Simulation summary

AM05 gives a neutral H interstitial in Ti2TaNbB8 [Pmmm] (24-atom cell) a density of states within about 0.4 eV of the Fermi level of 0.256 states/eV per atom.

r²SCAN gives a neutral Al vacancy defect (10-fold site) in ThPd$_4$Al$_8$ [C2/m] (26-atom cell) a density of states within about 0.4 eV of the Fermi level of 0.336 states/eV per atom.